According to SG4, Mg3Nb6O11 (space group P-3m1, No. 164) ((10-10)-plane biaxial strain: -0.75%) (remark: doubtful: the gap is so narrow that the bands may be crossed or inverted) has a calculated bandgap energy of 0.11 eV.